Simulation summary

1. gallium(III) nitride, Ge at the N position (Ge_{N}), charge +2, spin 3/2, about C3v symmetry, nucleus: Ga with 3 N at 1.90 Å and 1 Ge at 2.41 Å, 2.41 Å from the atom with the most spin: PBEsol on HSE06 geometries (remark: the isotropic part lacks core polarization) isotropic hf interaction constant a of ⁶⁹Ga -31.2 MHz, Ga-69 dipolar hyperfine constant A_dip (A∥ = A_iso + 2A_dip) 14.3 MHz